Calculations on one copper atom replacing silicon 2.1 Å into CsCl-type RuSi from the (110) facet terminated by ruthenium and silicon with r2SCAN+rVV10 on rescaled rev-vdW-DF2 geometries (remark: the same calculation in rev-vdW-DF2 missed its lab check on pure metals) yield an E_f(Cu_Si) with respect to solid Cu and Si of 1.65 eV and an E_segr from a like site at 4.2 Å depth to this site (negative if exothermic) of 0.22 eV.
Calculations on a single Br-for-Al substitution 2.5 Å under the mixed Al–Sc termination of Al₃Sc(111) with RPBE on rescaled rev-vdW-DF2 geometries (remark: the same calculation in rev-vdW-DF2 missed its lab check on pure metals; metastable, as the impurity lies over 1 eV lower away from the site) yield an E_sub (Br from HBr(g) − ½H₂(g), Al to Al(s)) of 1.86 eV and an E_segr from a like site at 4.9 Å depth to this site (negative if exothermic) of -0.34 eV.
Calculations on Sn substituting for one Nb atom at a depth of 0.7 Å in Si-terminated NbSi₂(101̄2) (tin relaxes away from the ideal site) with r2SCAN+rVV10 on rescaled rev-vdW-DF2 geometries (remark: the same calculation in rev-vdW-DF2 missed its lab check on pure metals) yield a Sn-for-Nb substitution energy vs. α-Sn(s) and Nb(s) of 1.66 eV and an E_segr from a like site at 4.1 Å depth to this site (negative if exothermic) of -3.25 eV.
With rev-vdW-DF2, we obtain for the Mo_Si defect 1.4 Å beneath the Si-terminated MnP-type RhSi(011) surface (lattice constants ordered b < a < c) (remark: this method missed its lab check on pure metals; a whole plane shifted sideways, so it may depend on the slab's size) an E_f(Mo_Si) with respect to solid Mo and Si of 3.09 eV.
Calculations on Ta_Rh in the outermost atomic layer of Rh(111) with rev-vdW-DF2 (remark: this method missed its lab check on pure metals) yield an E_f(Ta_Rh) with respect to solid Ta and Rh of -1.79 eV and an E_segr from a like site at 4.3 Å depth to this site (negative if exothermic) of 0.29 eV.
With r2SCAN+rVV10 on rescaled rev-vdW-DF2 geometries, we obtain for the Al-terminated θ-CuAl₂(001) surface with one Al atom at 4.7 Å depth replaced by Ta (remark: the same calculation in rev-vdW-DF2 missed its lab check on pure metals) an E_f(Ta_Al) with respect to solid Ta and Al of 0.36 eV.
Calculations on F in place of one Si atom 4.5 Å below the Si-terminated hexagonal MoSi2(10-11) surface (fluorine relaxes away from the ideal site) with rev-vdW-DF2 (remark: this method missed its lab check on pure metals) yield an E_sub (F from HF(g) − ½H₂(g), Si to Si(s)) of 3.21 eV.
With r2SCAN+rVV10 on rescaled rev-vdW-DF2 geometries, we obtain for C in place of one Pt atom 4.0 Å below the Si-terminated PtSi(011) surface (axes b < a < c, C relaxes off the site) (remark: the same calculation in rev-vdW-DF2 missed its lab check on pure metals) a ΔE_sub for C replacing Pt, with μ(C) = E(CH₄, gas) − 2 E(H₂, gas) and μ(Pt) = E(solid Pt) per atom of 4.16 eV.
Calculations on Ni_Pt in the outermost atomic layer of Pt(111) with RPBE on rescaled rev-vdW-DF2 geometries (remark: the same calculation in rev-vdW-DF2 missed its lab check on pure metals) yield an energy of substituting an atom from ferromagnetic solid nickel for platinum, with the removed atom going to solid platinum of 0.27 eV.
With RPBE on rescaled rev-vdW-DF2 geometries, we obtain for substitutional B at a lattice site 3.9 Å below the stepped Ru(101̄5) surface (remark: the same calculation in rev-vdW-DF2 missed its lab check on pure metals) a ΔE_sub (B from BH₃(g) − 3/2 H₂(g), Ru to Ru(s)) of 1.06 eV.
Calculations on Ag substituting for one Al atom in the outermost atomic layer of Al-terminated Al₃Ta(110) with rev-vdW-DF2 (remark: this method missed its lab check on pure metals) yield an E_f(Ag_Al) with respect to solid Ag and Al of 0.50 eV and an E_segr from a like site at 5.3 Å depth to this site (negative if exothermic) of -0.42 eV.
Calculations on Ni in place of one Si atom in the top plane of the Si-terminated tetragonal WSi2(112) surface with RPBE on rescaled rev-vdW-DF2 geometries (remark: the same calculation in rev-vdW-DF2 missed its lab check on pure metals; metastable, as the impurity lies lower away from the site) yield an energy of substituting an atom from ferromagnetic solid nickel for silicon, with the removed atom going to solid silicon of 0.50 eV and an E_segr from a like site at 4.4 Å depth to this site (negative if exothermic) of -0.90 eV.